Computed values

r2SCAN predicts that the (100) tetragonal Y-Co-Ga compound YCoGa5 surface (No. 123) (YCoGa2-terminated, with 3 Ga beneath) has a work function of 4.03 eV.

r2SCAN predicts that the (10-10) hexagonal Y-Tl compound Y5Tl3 surface (No. 193) (Y-terminated, with Y and Tl beneath) has a work function of 3.10 eV.